crystal & symmetry & system & theory & remark & result \\
\hline
Pca21-phase ZrO2 doped with 6.25% La and 3.12% Ti (cation-site basis) and containing 1.56% compensating O vacancies (O-site basis) & - & stress-free, one quasi-random Zr29La2TiO63 cell, uniform polarization reversal with oxygen crossing the cation planes, through Pbcm & HSE06 on r²SCAN+rVV10 geometries & not checked against measurements & switching barrier Eb 148.4 meV per formula unit \\
a free-standing (100) film of 12 cation layers cut from antipolar orthorhombic (Pbca) HfO2 & - & indexed on a 10.0 × 5.2 × 5.0 Å cell, bare & r²SCAN+rVV10 & not checked against measurements; the k-mesh can miss a band edge & two-surface average ionization energy (IE) 7.45 eV; χ (mean of both faces) 3.12 eV; calculated band gap (counting any surface states) 4.32 eV \\
the gas-phase dissociation BCl3(AsH3)⁺ (in loosely held pieces) → BCl2(AsH3) + Cl⁺ & - & - & ωB97M-V//ωB97X-D3(BJ) & not checked against measurements; DFT may falsely share the charge between the ion's pieces & dissociation energy D_0 8.59 eV \\
amorphous In-Ga oxide (In:Ga = 3:1) & - & In atom (with a share of the trapped electrons; neighbours O at 2.20, 2.24 and 2.30 Å; nearest metal In at 2.89 Å; 1.87 Å from the defect) at an O vacancy (charge 0; the missing O was bonded to 4 In; nearest metals In at 1.9 Å, In at 2.1 Å, In at 2.3 Å, In at 3.0 Å and Ga at 3.2 Å) & r²SCAN ΔSCF & not checked against measurements; a learned potential made the glass; it may ionize in a larger cell & In 3d chemical shift in binding energy, referenced to the average of all In sites in the defect-free film -0.52 eV \\
AlAs & - & S_As, charge +1 & HSE06 (partly with r²SCAN force constants) + T-matrix & not checked against measurements; the defect's scattering is probably a little low; a weak resonance can come from the cell's size & resonance frequency for phonon scattering 4.5 THz \\
reaction Al(N(CH3)2)(Cp)* → Al(N(CH3)2)* + (Cp)* on Al-terminated θ-CuAl2(001) & - & - & RPBE//rev-vdW-DF2 & - & activation energy from the adsorbed reactant 0.64 eV \\
Si & Fd-3m, No. 227 & ordered substitutional alloy with Sn occupying 1/32 of the Si sites, neutral Si31Sn cell of symmetry I-43m, in shear on (111) along [11-2], other stresses relaxed & DFT (PBEsol) & - & Cauchy shear stress at 1.4% shear strain 0.71 GPa; Cauchy shear stress at 3.5% shear strain 1.71 GPa; Cauchy shear stress at 7% shear strain 3.15 GPa; Cauchy shear stress at 10.5% shear strain 4.27 GPa; Cauchy shear stress at 14% shear strain 5.11 GPa; Cauchy shear stress at 17.5% shear strain 5.62 GPa \\
Cl atom transfer from adsorbed SiH3Cl to the Si-terminated NiSi2(111) surface, leaving SiH3* & - & - & rev-vdW-DF2 & - & stretched Si-Cl bond length in the TS geometry (bond breaking) 2.26 Å; ν‡ (magnitude of the imaginary frequency, fixed slab) 133 cm^-1; net charge on the adsorbate at the saddle point (Bader partitioning) -0.19 e; ZPE correction to the forward barrier -0.04 eV \\